Within HSE06 + Boltzmann transport with a constant mean free path, CuAuSn (I4/mmm, tetragonal) (after r2SCAN structural relaxation) (remark: not checked against measurements) is found to have an orbital MR (B ⊥ I, Bλ = 100 T nm, three-axis average) of 2.0 %, an orbital MR (B ⊥ I, Bλ = 1000 T nm, three-axis average) of 40 %, an orbital magnetoresistance with field parallel to current (average of three axes, B times mean free path = 100 T nm) of 0.68 % and an orbital magnetoresistance with field parallel to current (average of three axes, B times mean free path = 1000 T nm) of 12 %.
Within HSE, the F–vacancy complex (F_N–Va_Ga) in wurtzite GaN (P63mc, hexagonal) (overall spin moment 1 μB when the defect charge is +2, 2 μB when it is +1) (remark: the spin is unsure; may be a broken-symmetry spin state) is found to have a (+1/+2) defect level above the top of the valence band of 0.49 eV and a (+1/+2) defect level below the bottom of the conduction band of 2.72 eV.
Glide on (10-10) with slip vector 1/3[-12-10] in InN (P63mc, hexagonal) (glide-plane interlayer distance 2.04 Å, biaxially compressed by 2% parallel to the slip plane) was studied in r²SCAN, where its magnitude of the slip vector equals 3.477 Å.
Within collision theory for hard spheres 5 Å across, the gas-phase abstraction pathway from RhF6 + SiH3 to RhF5 + SiH3F (remark: not checked against measurements; no saddle was found, and the real rate may be far lower) is found to have a log10 rate constant (upper bound, cm3 molecule-1 s-1, 100 °C, high-P limit) of -9.4, a log10 rate constant (upper bound, cm3 molecule-1 s-1, 200 °C, high-P limit) of -9.3, a log10 rate constant (upper bound, cm3 molecule-1 s-1, 300 °C, high-P limit) of -9.3 and a log10 rate constant (upper bound, cm3 molecule-1 s-1, 400 °C, high-P limit) of -9.2.
Within ωB97X-D3(BJ), the gas-phase reaction CH3C(O)OH + Si(OCH3)(OSiH3)3 → Si(OH)(OSiH3)3 + CH3OC(CH3)O (second reactant: a molecular model of a methoxy group; surface modeled: silica) is found to have an activation entropy at 298 K and 1 bar relative to the separated reactants on the singlet surface of -216.2 J/(mol K) and a vibrational zero-point component of Δ‡H on the singlet PES referenced to the separated reactants of -3.4 kJ/mol.
The reaction Al(NMe2)2* + F* + HNMe2(g) → Al(NMe2)3* + HF(g) at a top Al atom (originally bonded to 4 F and 2 O) on amorphous AlOF (in a rebuilt form of the surface, 1.39 nm² cell) was studied in ωB97M-V//r²SCAN+rVV10 (remark: not checked against measurements; a state may be metastable; one site of one small amorphous model), where its ΔE_rxn for the ligand-uptake step equals 2.95 eV.
The band of the Hf-Cl stretch of Cl bonded to Hf (one mode per cell) at the reacting site after the step O-HfCl3* + H2O → O-HfCl2(OH)* + HCl (earlier: HfCl4 binds at O-H and loses Cl as HCl) on Q³ α-cristobalite SiO2(101) surface (4.9 SiOH nm⁻²) (1.6 nm² supercell) was studied in GGA-PBEsol (remark: not checked against measurements; the product may have lower forms; less sure, as it couples to atoms that were held), where its IR intensity per cell with the field normal to the surface equals 40 km/mol.
Interstitial F in HfN (Fm-3m, cubic) (lowest-energy site, F coordinated by 4 Hf and 4 N, F from HF with H2 as by-product) was studied in r²SCAN (remark: not checked against measurements), where its E_sol (no ZPE) equals 2.86 eV and its dissolution energy including zero-point vibrational energy equals 2.86 eV.
The reaction Mo(cht)(CO)3 → C10H7MoO3* + H* (by C-H scission; Mo(cht)(CO)3 = tricarbonyl(cycloheptatriene)molybdenum) on clean (111) facet of Cu (0.88 nm² surface unit cell) was studied in rev-vdW-DF2//r²SCAN+rVV10 (remark: not checked against measurements), where its reaction energy from the separated reactants to the adsorbed products equals -0.63 eV.
Within PBEsol on rescaled r²SCAN geometries, a substrate-free layer, 0.94 nm thick, parallel to the (10-10) plane of Ru (P63/mmc, hexagonal) (8 atomic layers thick, both Ru surface layers 0.78 Å above the subsurface layer as cut, current in the [1-210] direction at 300 K) (remark: not checked against measurements; functionals differ widely on its moments) is found to have a width-normalised ballistic conductance for a chemical potential shift of -0.2 eV of 15.9 G₀/nm, a width-normalised ballistic conductance for a chemical potential shift of -0.1 eV of 15.9 G₀/nm, a width-normalised ballistic conductance for a chemical potential shift of +0.1 eV of 18.6 G₀/nm and a width-normalised ballistic conductance for a chemical potential shift of +0.2 eV of 20.7 G₀/nm.
Within B3LYP-D4/C-PCM with no outer waters, the aqueous [NbO(C3H2O4)(OH)2(H2O)]⁻ ion (distorted octahedral, singlet, ligand bound by 2 carboxyl O; ligand, in any protonation state: malonate) is found to have an oxygen–hydrogen bond length for the most positive hydrogen of 0.971 Å, a zero-point energy of 280.5 kJ/mol and a number of atoms directly bonded to the niobium atom of 6.
Mg-doped wurtzite ZnO with Mg on 50% of cation sites (ε = +1% (biaxial), (0001) film, Zn24Mg24O48 SQS supercell, collective wurtzite-to-wurtzite inversion via the layered-hexagonal geometry) was studied in r²SCAN+rVV10, where its saddle-point volume per cation site equals 21.09 Å3, its lattice parameter ratio c/a of the transition-state structure equals 1.381 and its computed band gap E_g (at the transition state) equals 2.7 eV.